- cubic Y₃Cu₃Sb₄ in No. 220: r2SCAN ⟨ε_∞⟩ 22.57
- tetragonal BaSr₂In₂O₆ in No. 107: r2SCAN ⟨ε_∞⟩ 4.03
- rhombohedral Bi₂GeS₄ in No. 166: r2SCAN+rVV10 and r2SCAN ⟨ε_∞⟩ 14.24
- tetradymite (Bi2Te2S) in R-3m: r2SCAN+rVV10 and r2SCAN ⟨ε_∞⟩ 17.80
- Cu2GaAlTe4 in I-42m: r2SCAN+rVV10 and r2SCAN ⟨ε_∞⟩ 10.16
- SrSiO3 in P-1: r2SCAN ⟨ε_∞⟩ 2.70, ⟨ε_static⟩ 8.0, mean energy ⟨ħω⟩ of the polar phonon modes 52 meV, ⟨ħω_ph⟩ 54 meV; vs experiment: SrSiO3 (C2/c): static permittivity 7 (approximate value)
- monoclinic Na₃LaNd₂Te₆ in No. 12: r2SCAN ⟨ε_∞⟩ 6.70, ⟨ε_static⟩ 14.8, mean energy ⟨ħω⟩ of the polar phonon modes 21 meV, ⟨ħω_ph⟩ 13 meV
- β-AgGaO₂: r2SCAN (remark: By 300 K the gap moves by over half of itself, which is too much for a theory of second order) ⟨ε_∞⟩ 4.80, ⟨ε_static⟩ 10.2, mean energy ⟨ħω⟩ of the polar phonon modes 48 meV, ⟨ħω_ph⟩ 37 meV